First-principles data

crystal, symmetry, system, method, remark, E_form [eV]
Ba2CuGa7, P4mm, "neutral Ga vacancy (site 3 of 5), 30-atom cell, from the pure elements", r2SCAN+SOC, doubtful: it includes the strain energy of another functional's geometry, 1.5
InAu4Si, No. 2, "neutral Au vacancy (site 3 of 4), 36-atom supercell, referenced to the pure elements", AM05, doubtful: it includes the strain energy of another functional's geometry, 0.5
CsNa2P, Pmmn, "neutral P vacancy, 32-atom cell, from the pure elements", BEEF-vdW, -, 2.4
CdZn5O6, Cm, "neutral O vacancy (site 6 of 6), 24-atom cell, from the pure elements", r2SCAN+rVV10, -, 4.4
BiGaCsH, No. 156, "neutral H interstitial, 36-atom supercell, referenced to the pure elements", TM, doubtful: it includes the strain energy of another functional's geometry, 0.6
MoTi2C2Si, No. 187, "neutral Ti interstitial, 48-atom supercell, referenced to the pure elements", r²SCAN, -, 0.7
Ti4BiN2S, P-6m2, "neutral Ti-on-Bi antisite, 32-atom cell, from the pure elements", DFT-LDA, doubtful: it includes the strain energy of another functional's geometry, 0.5
Pt2Cu3, Pm, "neutral Cu vacancy (site 5 of 6), 30-atom cell, Cu-rich", PET-MAD-S 1.6 (machine-learned potential), -, 1.4
WPt9In2, P4/mmm, "neutral In vacancy, 24-atom cell, from the pure elements", r²SCAN, -, 2.6
SnGaBiTe, No. 160, "neutral Bi antisite on the Ga site, 28-atom supercell, referenced to the pure elements", rMS-RPBEl, doubtful: it includes the strain energy of another functional's geometry, 0.9
Ga5PdLa, No. 123, "neutral interstitial C, 28-atom supercell, referenced to the pure elements", GGA-PBEsol, -, 1.4
Al3B3P4As2, No. 8, "neutral As vacancy (4-fold site), 48-atom supercell, referenced to the pure elements", GGA-PBEsol, -, 0.9
layered RhLiO2, No. 166, "neutral Rh vacancy, 28-atom supercell, referenced to the pure elements", DFT-LDA, doubtful: it includes the strain energy of another functional's geometry, 0.8
Ga9Ir2Y3, No. 12, "neutral Y antisite on the Ir site, 28-atom supercell, referenced to the pure elements", r2SCAN+D3(BJ), doubtful: it includes the strain energy of another functional's geometry, 2.0
Co3Rh3WTi, No. 115, "neutral W antisite on the Co site (next to 2 Co, 6 Rh, 2 Ti and 2 W), 32-atom supercell, referenced to the pure elements", r2SCAN+rVV10, -, 0.9
ordered Ga0.8Al0.2P0.6Sb0.4, No. 8, "neutral P antisite on the Ga site (site 2 of 4), 30-atom supercell, referenced to the pure elements", PET-OMAD-S (machine-learned potential), -, 1.7